Computed values

r2SCAN run on Ca4ZrN4 [P-1], (01-1) surface finished: surface energy = 1.05 J/m2
r2SCAN run on Cr2Th3N6 [I4/mmm], (001) surface finished: surface energy = 1.73 J/m2